Al₂B₄PAs₅ [Cm], Sb incorporated on the As sublattice (site 3 of 5), 1 out of 15; vdW-DF2; substitution energy E_sub 0.83 eV
Sr3Mg2In9 [C2/m], Ag substituting for In (8-fold site), 1 in 18; vdW-DF-cx (remark: doubtful: it includes the strain energy of another functional's geometry); substitution energy E_sub -0.10 eV
RuSn₂ [I4/mcm], Rh incorporated on the Ru sublattice, 1 out of 8; MACE-MPA-0 (machine-learned potential); substitution energy E_sub -0.83 eV
6H-SiC, Cu incorporated on the Si sublattice (site 1 of 3), 1 out of 24; DFT (r2SCAN); substitution energy E_sub 5.03 eV